DFT results

compound & space group & system & theory & remark & result \\
\hline
magnesium germanium phosphide & P-4m2, #115 & - & PET-OMat-S (machine-learned potential) & - & average volume per atom 23 Å³/atom \\
C49 zirconium disilicide & - & pressure: 9 GPa & PET-OMat-S (machine-learned potential) & without LO-TO splitting & highest Γ-point phonon frequency 456 cm-1 \\
Ag2 Ca3 Pd1 & P4/mmm, #123 & - & DFT (PBEsol) & - & lowest ω_opt(Γ) (< 0 if imaginary) 60.62 cm-1; ρph(300 K) in the ab plane 11.65 μΩ-cm; phonon contribution to the c-axis resistivity at 300 K 12.85 μΩ-cm; λep 0.294; conduction-electron mean free path at 300 K 11.35 nm \\
Mo1 O6 Si1 Sn2 & R3, #146 & - & rVV10 & without LO-TO splitting & highest Γ-point phonon frequency 649 cm-1 \\
Ba2ZrSnO6 & I4/m & - & DFT (PBEsol) & - & average volume per atom 14 Å³/atom \\
Ag5 Sr1 Zn1 & I-4m2, #119 & - & r2SCAN meta-GGA & - & ρ_calc 8.291 g/cc; mean NN distance 2.808 Å; cell length a 7.177 Å; c-axis lattice parameter 5.383 Å; mean distance between the zinc site and the 10 closest atoms 2.880 Å \\
Co3 Fe2 Ni1 & P4mm, #99 & - & r²SCAN+rVV10 & - & magnetic moment per atom 1.9 Bohr magnetons per atom \\
Ba1 Cu2 & P6/mmm, #191 & - & PET-OMat-S (machine-learned potential) & without LO-TO splitting & highest Γ-point phonon frequency 157 cm-1 \\
In1 S1 Se1 Y1 & R3m, #160 & - & DFT (PBEsol) & - & elastic modulus C13 23.72 GPa; elastic modulus C33 66.04 GPa; elastic modulus C44 15.63 GPa; Poisson's ratio (Hill) 0.282; polycrystalline longitudinal sound velocity 3.576 km s⁻¹; isotropic aggregate VS 1.970 km s⁻¹ \\
Cu2 Ga1 In1 Te4 & I-4, #82 & (110) plane strained biaxially by +2.25%, remaining dimensions unchanged & MACE-MPA-0 (machine-learned potential) & without LO-TO splitting & highest Γ-point phonon frequency 167 cm-1 \\
Ag2 Al1 Ga1 S4 & I-4, #82 & - & r2SCAN meta-GGA & - & average volume per atom 21 Å³/atom \\
Co1 Ni1 Zn1 Zr1 & F-43m, #216 & +1% uniaxial deformation along [111], cell otherwise fixed & MS-B86bl & - & calculated bandgap energy 0.0 eV \\